- PZT 40/60 (Pmm2): r2SCANh magnetization M 0.00 Bohr magnetons per atom